Crystal	Symmetry	Case	Functional	Result
Hf3NbSe8	P-6m2	-	LDA	computed VBM–CBM gap 0.00 eV
scandium copper indium oxide (Sc2CuInO5)	#156	-	PBEsol	V/N 12.3 Å³ per atom
Ba3Cu6SiGe2	#12	C2/m ordering, 67% unlike pairs	PET-OMAD-S (machine-learned potential)	V/N 21.2 Å³ per atom
Ga4B3As7	#146	-	PBEsol	computed VBM–CBM gap 1.06 eV
Ge5Si4C	Imm2	-3% biaxial strain in the (001) plane	r2SCAN	V/N 18.4 Å³ per atom
Nb-Pt-Co compound NbPt2Co	#123	-	HSE06	V/N 14.2 Å³ per atom
CdGa4Sb4Se	R3m	+1.6% biaxial strain in the (0001) plane	HSE06	computed VBM–CBM gap 0.66 eV
Y-Cu-Ga compound YCuGa	#12	-	HSE06	V/N 19.2 Å³ per atom
Au2NiSn	R3m	-	r2SCAN	V/N 18.4 Å³ per atom
Ba-Pt compound Ba4Pt	#221	+1.5% equibiaxial strain in (001)	PBEsol	density of states within about 0.2 eV of the Fermi energy 0.770 states/eV per atom; energy difference ΔE with respect to the unstrained lattice 2.833 meV/atom; direction-averaged in-plane stress σ_ip (positive for tension) 0.595 GPa
magnesium gold cobalt carbide (MgAu2CoC)	#123	-	PBEsol	softest optical mode frequency at q = 0 (negative if unstable) -27.81 cm⁻¹
Pd-Ni-Cu compound PdNiCu3	#15	-	MACE-MPA-0 (machine-learned potential)	polycrystalline shear modulus in the Voigt-Reuss-Hill approximation 55.12 GPa; E_Hill 147.4 GPa; polycrystalline Poisson's ratio ν (Hill average) 0.337; speed of sound (longitudinal, polycrystalline) 4.872 km s⁻¹; transverse elastic wave velocity in the polycrystal 2.417 km s⁻¹; θ_D from elastic constants 347.8 K